Calculated properties

compound; symmetry; case; method; remark; result
calcium azide(010) slab; Fddd; outermost layer 2 N, subsurface CaN2; r2SCAN; -; "E_SS − E_V (filled surface states) 0.45 eV; mean of the two principal surface stresses (tension positive) 0.0 N/m"
Y4Mo4O11(010) slab; Pbam; outermost layer Y, subsurface Y and 4 O; r2SCAN+U; -; "E_SS − E_V (filled surface states) 0.20 eV; energy separation of unfilled surface states below the conduction-band bottom 0.66 eV; mean of the two principal surface stresses (tension positive) -1.3 N/m"
Na5WO4N(110) slab; Cmc21; outermost layer NaO, subsurface NaO and NaWO; r2SCAN; -; "E_SS − E_V (filled surface states) 0.78 eV; energy separation of unfilled surface states below the conduction-band bottom 0.38 eV; mean of the two principal surface stresses (tension positive) 0.1 N/m"
BiI3-type ferric chloride(10-17) slab; -; outermost layer Cl, subsurface Cl and Fe; r2SCAN+U+rVV10; -; "E_SS − E_V (filled surface states) 0.16 eV; mean of the two principal surface stresses (tension positive) -0.1 N/m"
Sr7Zr(BO3)6(11-20) slab; R-3; outermost layer O, subsurface half a plane of Sr and Sr; r2SCAN; -; "E_SS − E_V (filled surface states) 0.34 eV; mean of the two principal surface stresses (tension positive) 0.7 N/m"
BiIn2GaS6(10-1) slab; P21/m; outermost layer S (out of InS), subsurface In (out of InS) and S; r2SCAN+rVV10; -; "E_SS − E_V (filled surface states) 0.18 eV; energy separation of unfilled surface states below the conduction-band bottom 0.22 eV; mean of the two principal surface stresses (tension positive) 0.1 N/m"
Bi2TiO5(100) slab; Cmc21; outermost layer O, subsurface Bi, O and TiO; r2SCAN; -; "E_SS − E_V (filled surface states) 0.23 eV; mean of the two principal surface stresses (tension positive) 0.1 N/m"
Ba2MgB2S6(100) slab; C2/m; outermost layer S, subsurface Ba; r2SCAN; -; "E_SS − E_V (filled surface states) 0.25 eV; mean of the two principal surface stresses (tension positive) 0.9 N/m"
barium carbide(111) slab; C2/c; outermost layer C, subsurface Ba; r2SCAN; -; "E_SS − E_V (filled surface states) 0.28 eV; mean of the two principal surface stresses (tension positive) 0.2 N/m"
CaB2C2; I4/mcm; (103) surface, ending in BC over Ca; r2SCAN; -; "E_SS − E_V (filled surface states) 0.16 eV; mean of the two principal surface stresses (tension positive) 1.0 N/m"
ideal β-cristobalite silica(110) slab; -; outermost layer half a plane of O, subsurface SiO; r2SCAN; -; "E_SS − E_V (filled surface states) 2.80 eV; energy separation of unfilled surface states below the conduction-band bottom 0.61 eV; mean of the two principal surface stresses (tension positive) 0.9 N/m"
RbTaV2O8(100) slab; Pnma; outermost layer O, subsurface 2 O; r2SCAN; -; "E_SS − E_V (filled surface states) 1.02 eV; mean of the two principal surface stresses (tension positive) 0.2 N/m"
BaAu2S2(001) slab; I41/amd; outermost layer half a plane of Au, subsurface BaS2; r2SCAN+rVV10; -; "E_SS − E_V (filled surface states) 0.11 eV; energy separation of unfilled surface states below the conduction-band bottom 0.63 eV; mean of the two principal surface stresses (tension positive) 0.2 N/m"
ScCrN2(10-11) slab; R-3m; outermost layer half a plane of Cr, subsurface N; r2SCAN; -; "E_SS − E_V (filled surface states) 0.21 eV; energy separation of unfilled surface states below the conduction-band bottom 0.35 eV; mean of the two principal surface stresses (tension positive) -0.5 N/m"
GaRhO3(10-14) slab; R-3; outermost layer O, subsurface 2 O; r2SCAN; -; "E_SS − E_V (filled surface states) 1.02 eV; energy separation of unfilled surface states below the conduction-band bottom 0.56 eV; mean of the two principal surface stresses (tension positive) 2.2 N/m"
CaMg(AsO4)F; C2/c; (100) surface, ending in O over O and CaMgAsF; r2SCAN; -; "E_SS − E_V (filled surface states) 0.54 eV; mean of the two principal surface stresses (tension positive) 1.5 N/m"
CaNbF6; C2/m; (100) surface, ending in F over CaNbF4; r2SCAN; -; "E_SS − E_V (filled surface states) 0.36 eV; mean of the two principal surface stresses (tension positive) 0.2 N/m"
barium triselenide(100) slab; P-421m; outermost layer Se, subsurface BaSe; r2SCAN+rVV10; -; "E_SS − E_V (filled surface states) 0.28 eV; mean of the two principal surface stresses (tension positive) 0.4 N/m"
Nd2HgO4; C2/m; (001) surface, ending in O over Hg; r2SCAN; 4f levels left out; "E_SS − E_V (filled surface states) 0.16 eV; mean of the two principal surface stresses (tension positive) 0.8 N/m"
potassium hydroxide(001) slab; P21/c; outermost layer H, subsurface O; r2SCAN; -; "E_SS − E_V (filled surface states) 0.10 eV; energy separation of unfilled surface states below the conduction-band bottom 0.71 eV; mean of the two principal surface stresses (tension positive) 0.3 N/m"
CaSnIrO6(0001) slab; P-31c; outermost layer half a plane of Ca, subsurface 3 O; r2SCAN; -; "E_SS − E_V (filled surface states) 0.19 eV; mean of the two principal surface stresses (tension positive) -1.2 N/m"
C3H6KO7P(101) slab; P212121; outermost layer H (out of KH), subsurface H (out of HC), HO2 (out of KHO3), KO (out of KHO3), O, C (out of HC), P, C, H, K (out of KH) and H; r2SCAN+rVV10; -; "E_SS − E_V (filled surface states) 0.17 eV; mean of the two principal surface stresses (tension positive) -0.2 N/m"
SrCuO2(O2); P-1; (011) surface plane, outermost layer O, subsurface SrO; r2SCAN; -; "E_SS − E_V (filled surface states) 0.10 eV; mean of the two principal surface stresses (tension positive) 0.0 N/m"
Ca2BN2H(001) slab; Pnma; outermost layer Ca, subsurface N; r2SCAN; -; "E_SS − E_V (filled surface states) 0.35 eV; mean of the two principal surface stresses (tension positive) -0.3 N/m"
Gd2Zn(SO4)2(TeO3)2(011) slab; P-1; outermost layer O, subsurface half a plane of S2O2, O, O and Gd; r2SCAN; -; "E_SS − E_V (filled surface states) 0.82 eV; mean of the two principal surface stresses (tension positive) 0.6 N/m"
PbSb2O6-type manganese antimonate(10-12) slab; -; outermost layer O, subsurface Sb; r2SCAN+U; -; "E_SS − E_V (filled surface states) 1.03 eV; mean of the two principal surface stresses (tension positive) 0.9 N/m"
gallium iodate(11-20) slab; P63; outermost layer half a plane of Ga, subsurface O; r2SCAN; -; "E_SS − E_V (filled surface states) 0.49 eV; energy separation of unfilled surface states below the conduction-band bottom 0.18 eV; mean of the two principal surface stresses (tension positive) -0.2 N/m"
simmonsite Na2LiAlF6(10-1) slab; -; outermost layer F, subsurface F; r2SCAN; -; "E_SS − E_V (filled surface states) 0.72 eV; energy separation of unfilled surface states below the conduction-band bottom 0.78 eV; mean of the two principal surface stresses (tension positive) 0.3 N/m"
α-BaZr(PO4)2(001) slab; -; outermost layer half a plane of Ba, subsurface O; r2SCAN; -; "E_SS − E_V (filled surface states) 0.12 eV; mean of the two principal surface stresses (tension positive) -0.9 N/m"
CaCrP2O7(100) slab; P-1; outermost layer O, subsurface O; r2SCAN+U; -; "E_SS − E_V (filled surface states) 0.17 eV; energy separation of unfilled surface states below the conduction-band bottom 0.25 eV; mean of the two principal surface stresses (tension positive) 2.0 N/m"
SrV4O10(010) slab; P-1; outermost layer VO2, subsurface O; r2SCAN+U; -; "E_SS − E_V (filled surface states) 0.28 eV; energy separation of unfilled surface states below the conduction-band bottom 0.13 eV; mean of the two principal surface stresses (tension positive) 1.5 N/m"
NaSm3SiS7(11-20) slab; P63; outermost layer half a plane of Na2Si2S2, subsurface 2 S; r2SCAN; 4f levels left out; "E_SS − E_V (filled surface states) 0.56 eV; mean of the two principal surface stresses (tension positive) 0.5 N/m"